DFT results

Co4HfZrSi4 (cobalt hafnium zirconium silicide) in Cmmm, No. 65 / DFT (PBE) / density of states within about 0.2 eV of the Fermi level: 0.511 states/eV per atom
WVSe4 (tungsten vanadium selenide) in P-6m2, No. 187 / DFT-LDA / density of states within about 0.2 eV of the Fermi level: 0.373 states/eV per atom / spin polarisation near the Fermi level: -20.63 % / largest spin moment on one atom: 0.643 μB
half-Heusler BiCuMg / PW91 / density of states within about 0.2 eV of the Fermi level: 0.191 states/eV per atom / mean Fermi velocity: 7.684 10⁵ m/s
LuNi2Ga2C in I4/mmm / optB88-vdW / density of states within about 0.2 eV of the Fermi level: 0.458 states/eV per atom
LaFe2BiO6 (lanthanum iron bismuth oxide) in R32, No. 155 / DFT (PBEsol) / density of states within about 0.2 eV of the Fermi level: 0.553 states/eV per atom / spin polarisation near the Fermi level: -64.91 % / largest spin moment on one atom: 2.659 μB
Ni2AgCuAl2 intermetallic in Amm2, No. 38, biaxial ε_∥ = +3.6%, (001) plane / DFT (PBEsol) / density of states within about 0.2 eV of the Fermi level: 0.410 states/eV per atom / energy relative to the unstrained cell: 30.48 meV/atom / mean in-plane stress, positive in tension: 8.392 GPa
B2 ruthenium aluminide, biaxial ε_∥ = -2.4%, (001) plane / revTPSS / density of states within about 0.2 eV of the Fermi level: 0.742 states/eV per atom / mean Fermi velocity: 5.777 10⁵ m/s / energy relative to the unstrained cell: 18.39 meV/atom / mean in-plane stress, positive in tension: -9.413 GPa
A15 PtTi3, under uniaxial strain of +3% in the [111] direction / rev-vdW-DF2 / density of states within about 0.2 eV of the Fermi level: 1.223 states/eV per atom
VNbO4 in Cmmm / DFT (PBEsol) / density of states within about 0.2 eV of the Fermi level: 0.553 states/eV per atom / spin polarisation near the Fermi level: 83.18 % / largest spin moment on one atom: 1.486 μB
Mo3Ru5 in Pmm2, +3% biaxial strain in the (001) plane / DFT (PBE) / density of states within about 0.2 eV of the Fermi level: 1.092 states/eV per atom / energy relative to the unstrained cell: 37.12 meV/atom / mean in-plane stress, positive in tension: 13.37 GPa
La2RuAlO6 (lanthanum ruthenium aluminum oxide) in P4/mmm, No. 123, external pressure of 4 GPa / DFT (PBE) / density of states within about 0.2 eV of the Fermi level: 0.277 states/eV per atom / spin polarisation near the Fermi level: 1.54 %
MnFeNi6 intermetallic in P4/mmm, No. 123, biaxial ε_∥ = +1.5%, (100) plane / DFT-LDA / density of states within about 0.2 eV of the Fermi level: 0.864 states/eV per atom / spin polarisation near the Fermi level: -31.70 % / largest spin moment on one atom: 3.188 μB